1. amorphous phase of In-Ga-Zn-O with 1:4:1 cation stoichiometry, Ga atom (bonded to 4 O; 2.90 Å from the defect) at an O vacancy holding one H (charge -1; as H on metal; the missing O was bonded to 1 In, 1 Ga and 1 Zn; nearest metals Ga at 1.7 Å, In at 2.0 Å, Zn at 2.2 Å, Ga at 3.2 Å and Ga at 3.7 Å): HSE06 on r2SCAN geometries (remark: such values missed their lab check; a learned potential made the glass; metals trap two of the electrons, and in HSE06 such forms are almost never as stable as charge +1) quadrupole interaction constant C_Q of the ⁷¹Ga nucleus 17.6 MHz
2. amorphous indium zinc oxide with an atomic In:Zn ratio of 1:1, O atom (bonded to 3 In and 1 Zn; 2.99 Å from the defect) at an O vacancy holding two H (charge 0; as two H on metals; the missing O was bonded to 2 In and 2 Zn; nearest metals Zn at 2.0 Å, In at 2.1 Å, Zn at 2.5 Å, In at 2.7 Å and In at 3.4 Å): r2SCAN meta-GGA (remark: not checked against measurements; a learned potential made the glass; the structure isn't a minimum in HSE06; with the core hole its sign may differ) ΔEB(O 1s, initial state) with respect to the pristine-film O average 0.08 eV, defect-induced initial-state shift in the O 1s binding energy of the same atom -0.26 eV
3. rutile SnO2 [P42/mnm], Sc on Sn's site, charge 0, spin 1/2, about Cs symmetry, nucleus: O with 2 Sn at 2.16 to 2.18 Å and 1 Sc at 2.26 Å, with the most spin: r2SCAN on HSE06 geometries (remark: in a test radical the isotropic part was over 25% off the all-electron value) isotropic hyperfine parameter a for ¹⁷O -76.2 MHz, ¹⁷O dipolar hyperfine coupling T (A∥ = a_iso + 2T) -96.1 MHz
4. amorphous phase of In-Ga-Zn-O with 3:2:1 cation stoichiometry, O atom (bonded to 3 In, 1 Ga and 1 Zn; 2.83 Å from the defect) at an O vacancy (charge +2; the missing O was bonded to 1 In, 1 Ga and 1 Zn; nearest metals In at 2.2 Å, Ga at 2.5 Å, Zn at 2.7 Å, Zn at 2.7 Å and In at 3.5 Å): HSE06 on r2SCAN geometries (remark: such values missed their lab check; a learned potential made the glass) C_Q (e²qQ/h) of ¹⁷O -4.25 MHz
5. Ti diffusion along the Σ13 (31-40)[0001] symmetric tilt grain boundary in hcp Ru: RPBE (remark: the same calculation in r2SCAN missed its lab check; may depend on the cell's width) diffusion barrier of the Ti interstitial or interstitialcy along [57̄20] 2.36 eV
6. the aqueous cleavage of the Zr-O bond of Zr(OH)3-OZr(OH)3 (a cluster model of ZrO2) by water, 4 further explicit waters, in pure water, hydrolysis: r2SCAN-D4/SMD//B3LYP-D4 (remark: this method missed its lab check; the metal has fewer neighbors than in many solids, so may react far more easily than its film; the metal may hold too few waters; ωB97M-V's barriers on metals are below measured ones; forms with a further bridge, which can be much lower, were left out) ΔG‡ at 25 °C (maximum rise in G from the reactants or any prior minimum) 45.4 kJ mol⁻¹, log10 of the Eyring rate constant per bond (s⁻¹) in pure water at 25 °C 4.8
7. tungsten [Im3̄m], periodically ordered alloy containing 1 As_W per 16 W lattice sites, charge-neutral W₁₅As cell with Pm-3m symmetry: r2SCAN meta-GGA average lattice constant a (per host unit cell) 3.160 Å
8. extra Y atom in organosilicate glass (SiCOH) with one methyl group to each Si, q = 0, average of the lowest-energy sites of the cells: HSE06 on r2SCAN geometries (remark: not checked against measurements; the glass is a bond-switching model) solution energy (atomic Y reference) -2.78 eV